Simulation summary

At the HSE06 ΔSCF on r2SCAN geometries level, a N-for-O substitution paired with a Si-for-Al substitution in rhombohedral LaAlO3 [R-3c, #167] (charge 0, atom: Al with 5 O at 1.91 to 1.94 Å and 1 N at 1.95 Å, 2.0 Å from the defect) (remark: such values missed their lab check, which had only other elements) shows an Al 2p BE shift vs. pristine crystal of -0.24 eV. At the rev-vdW-DF2 with spin-orbit coupling level, an AbbA BccB-stacked parallel GaSe bilayer (under a vertical pressure of 1 GPa, sites lettered from the bottom, anions in capitals) (remark: not checked against measurements) shows an interlayer electrostatic potential difference (top minus bottom, averaged over each layer's atoms) of -34.6 mV. At the HSE06 level, N on O's site next to Ti on Hf's site in monoclinic HfO2 [P21/c] (charge +2, spin 1/2, on the O site with 3 Hf at a mean 2.08 Å, about C1 symmetry, nucleus: Ti with 6 O at 1.92 to 2.26 Å and 1 N at 2.01 Å, part of the defect, 2.01 Å from the atom with the most spin) (remark: transition-metal guests' couplings missed their lab check; much of the isotropic part may be the PAW potential's error; the orbital term is left out, and may be large) shows a principal titanium-47 hyperfine parameter closest to zero of 0.30 MHz, an intermediate-magnitude principal value of the ⁴⁷Ti hyperfine tensor of 1.38 MHz, a principal titanium-47 hyperfine parameter of greatest magnitude of 1.94 MHz and a core correction A1c to the isotropic ⁴⁷Ti HFCC of -2.40 MHz. At the r2SCAN+rVV10 level, the reaction O-H* + O-Ta(NMe2)4* → (O)2Ta(NMe2)3* + HNMe2 (later ligand exchange; following O-H* + Ta(NMe2)5 → O-Ta(NMe2)4* + HNMe2; the grafted Ta is bonded to one O of the surface) on OH-terminated α-cristobalite SiO2(101) with 4.9 OH nm⁻² as single silanols (1.63 nm² cell) shows an outward dipole moment change Δμ per cell after the reaction step, relative to the surface before it, excluding any gas-phase product of -0.01 e Å. According to r2SCAN-D4/SMD//B3LYP-D4, the oxidative attack of H2SO5 on the Si–Si bond of SiH(OH)2–SiH3 (a cluster representing silicon) in water (3 further explicit waters, etchant at 1 mol/L, its parts already together, an alternative to the lowest path found, multistep oxidation) (remark: this method missed its lab check) has a largest free energy barrier at 25 °C measured from the reactants or any preceding minimum of 41.6 kJ mol⁻¹. According to r2SCAN+rVV10, GaS [P6_3/mmc, #194] (β-GaS-type structure, in tension along [0001], other stresses relaxed) has a lateral strain in the [2-1-10] direction at 1% elongation of -0.1 %, a lateral strain in the [2-1-10] direction at 1.75% elongation of -0.1 %, a lateral strain in the [2-1-10] direction at 2.5% elongation of -0.1 % and a lateral strain in the [2-1-10] direction at 3.8% elongation of -0.2 %. According to r2SCAN, Mg-doped 4H-SiC (P6₃mc, 3.0×10²¹ cm⁻³, 6.25% of C sites substituted) (periodic array of neutral dopants, site beside 4 Si (quasi-cubic), at the undoped r2SCAN lattice, site symmetry 1, no spin-orbit coupling) (remark: not checked against measurements; the structure may be peculiar to so small a cell; another form is close in energy, and other methods may prefer it) has a calculated average energy of the lowest dopant band in the gap above the VB edge of 1.01 eV, a calculated low-energy edge of the first impurity band in the forbidden gap, referenced to the valence band edge of 0.41 eV, a calculated EIB,top − E_VBM for the lowest in-gap impurity band of 1.44 eV, a lowest gap impurity band occupation of 100 %, a Mg-projected weight of the lowest gap impurity band of 5 % and a localization on the atoms neighbouring Mg of the lowest in-gap impurity band of 50 %. According to r2SCAN, extra H atom at an interstitial site in an Ru(0001)/a-HfO2/Ru(0001) sandwich (4.2 Å from the electrode's outer plane at interface 1, in the amorphous HfO2, 10.5×10¹³ per cm²) (remark: one site in one model; only one void was searched; not checked against measurements) has an E_f(EF,electrode) relative to molecular H2 of -0.05 eV. At the RPBE//rev-vdW-DF2 level, *Hf(NH2)F4 → *Hf(NH2)F3 + *F on the Hf/N-terminated HfN(100) facet shows an intrinsic activation energy of the surface step, from the adsorbed reactant of 1.35 eV. According to LAK on r2SCAN geometries, an O atom (neighbours Ga at 1.83 Å (which has 4 O), Zn at 2.00 Å (4 O), In at 2.11 Å (5 O); 2.72 Å from the defect) at an O vacancy (charge 0; the missing O was bonded to 2 In and 2 Zn; nearest metals Zn at 1.8 Å, In at 1.9 Å, Zn at 2.1 Å, In at 2.4 Å and Ga at 3.4 Å) in a-InGaZnO (In:Ga:Zn = 4:2:3) (remark: such values missed their lab check; a learned potential made the glass) has a ¹⁷O quadrupolar coupling constant C_Q of 2.98 MHz and a quadrupolar asymmetry of 0.33. At the r2SCAN on HSE06 geometries level, an In-for-Sn substitution paired with an In-for-Sn substitution in tetragonal rutile SnO2 (charge +1, spin 3/2, about C1 symmetry, nucleus: O with 1 Sn at 2.13 Å and 2 In at 2.22 to 2.29 Å, with the most spin) (remark: a lower, rearranged state exists; a state with opposed spins is lower; the ground state is unsure) shows an electric quadrupole interaction constant eQV_zz/h of O-17 of -12.5 MHz and an integrated spin magnetization in the atom's Voronoi volume of 0.850 electrons. At the ωB97M-V/SMD//B3LYP-D4 with no outer waters level, the aqueous equilibrium [Ir(H2O)6]³⁺ + C3H4N2 ⇌ [Ir(C3H4N2)(H2O)5]³⁺ + H2O (ligand, in any protonation state: imidazole) (remark: this method missed its lab check; the method's mean absolute error on like measurements is 9.3 log units) shows a binding constant expressed as log10 K at 25 °C of 14.7 and a standard Gibbs energy of reaction (ΔrG°) at 25 °C of -83.7 kJ mol⁻¹.